DFT results

According to DD-RSH-CAM, a substitutional P impurity at the O site (P_O) in macedonite (PbTiO3) (Wyckoff 2c, CN = 2 (Ti), d_avg = 1.97 Å) has a minimum P–Ti interatomic distance in charge state -1 of 2.29 Å and a P displacement from the ideal lattice site, charge state -1 of 0.25 Å.

According to r²SCAN, an As vacancy close to the interface between Al2O3 and the As-terminated In0.5Ga0.5As(001) surface (at 6.8 Å into In0.5Ga0.5As off interface 1, the As-terminated In0.5Ga0.5As (001) upper face bordering Al2O3, with bonds to 2 Ga and 2 In) (remark: one site in one model; one charge is only metastable; the same calculation in HSE06 missed its lab check) has a (+3/+2) charge transition level above the VBM of In0.5Ga0.5As of -0.22 eV, a (+3/+1) charge transition level above the VBM of In0.5Ga0.5As of -0.48 eV, a (+2/+1) charge transition level above the VBM of In0.5Ga0.5As of -0.74 eV, a (+1/0) charge transition level above the VBM of In0.5Ga0.5As of 0.49 eV, a (+1/-1) charge transition level above the VBM of In0.5Ga0.5As of 0.47 eV and a (0/-1) charge transition level above the VBM of In0.5Ga0.5As of 0.45 eV.

At the r2SCAN molecular dynamics level, the recoil ejection of F from the surface of monoclinic HfO2(-111), initially bare, with 0.8 HF per nm² added (F atom 0.81 Å below the topmost atom, with 2 F-Hf bonds to the surface, 8.47 eV recoil along the outward surface normal, 1.31 nm² cell, 0 K, single trajectory) (remark: the fragment may still share charge with the slab where its flight was stopped) shows a surface-normal KE of F (t = 54.76 fs) of 2.19 eV.

At the HSE level, S on N's site next to a vacancy of N in wurtzite AlN [P63mc] (charge -1, spin 1/2, about C1 symmetry, nucleus: Al with 3 N at 1.94 to 1.97 Å, with the most spin) (remark: the isotropic part lacks core polarization) shows a smallest-magnitude principal value of the ²⁷Al hyperfine tensor of 337 MHz, an intermediate-magnitude principal value of the ²⁷Al hyperfine tensor of 342 MHz and a principal ²⁷Al hyperfine coupling of largest magnitude of 393 MHz.

According to HISS, a substitutional F impurity at the O site (F_O) in alpha-BeO (net magnetization 1 μB (q = 0), 0 μB (q = -1)) (remark: one charge is never the lowest (negative U); such barriers missed their lab check, and real ones can be far lower) has a ΔE_b for electron capture, q = 0 (classical, from potential energy curves along the configuration coordinate) of 0.03 eV and a Marcus barrier for electron capture in charge state 0 of 0.00 eV.

According to DD-RSH-CAM, a substitutional Ru impurity at the Si site (Ru_Si) in zircon-type ZrSiO4 has an emission FWHM at 300 K for hole capture in charge state -1 of 0.73 eV.

At the HISS level, the complex formed by a substitutional O impurity at the N site and the Ga vacancy (O_N–V_Ga) in wurtzite GaN [P6_3mc, #186] (net magnetization 1 μB (q = -1), 0 μB (q = -2)) (remark: such values missed their lab check) shows a vertical emission energy for radiative electron capture at charge state -1 of 1.03 eV, a vertical photoionization energy for electron emission from charge state -2 of 2.49 eV, a vertical emission energy for recombination of a valence band hole with the defect in charge state -2 of 1.57 eV and a vertical photoionization energy for hole emission from charge state -1 of 3.03 eV.

At the PBEsol on r2SCAN geometries level, an O vacancy (3.8 Å into the amorphous Al2O3 from the electrode's outer plane; nearest its centre are O at 1.5 Å, Al at 1.9 Å and Al at 2.2 Å) in a stack of amorphous Al2O3 between W(110) electrodes with 6.2 more O per nm² (remark: atoms' shifts narrowly missed their lab check; one small model of the interface; the stack has a lower, rebuilt form; includes a wider rearrangement of the stack; a lower structure may be missing) shows a defect-induced initial-state O 1s binding-energy shift for one atom 3.2 Å from the defect center (higher-valued of 2 site types at that distance) of 0.44 eV, a defect-induced initial-state O 1s CLS of a single atom at 3.3 Å from the centre of the defect of 1.12 eV, a defect-induced initial-state Al 2p CLS of a single atom at 3.3 Å from the centre of the defect of 0.98 eV, an initial-state ΔBE(O 1s) due to the defect (single atom, lower ΔBE of 2 site types 3.4 Å from defect center) of 0.30 eV and a defect-induced initial-state O 1s binding-energy shift for one atom 3.4 Å from the defect center (higher-valued of 2 site types at that distance) of 0.67 eV.